At the HISS level, interstitial H near the interface of nitrided SiO2 on 4H-SiC(11-20) (on the a-SiO2 side, 1.5 Å from interface 2, bonds: 1 N at charge +1, 1 Si at charge -1) (remark: one site in one model; a metastable level in HSE06; the defect moves or rebonds away from this site; the same calculation in HSE06 missed its lab check) shows a transition level above valence band of 4H-SiC (0/-1) of 1.84 eV. At the HISS level, an O vacancy near the interface of Al2O3 on 4H-SiC(0001) (5.4 Å into the amorphous Al2O3 from interface 1, the Si face, (0001), of 4H-SiC against Al2O3, at a site bonded to 3 Al) (remark: one site in one model; a metastable level in HSE06; includes a wider rearrangement of the stack; a lower structure may be missing; the same calculation in HSE06 missed its lab check) shows a transition level above valence band of 4H-SiC (+2/+1) of 1.34 eV.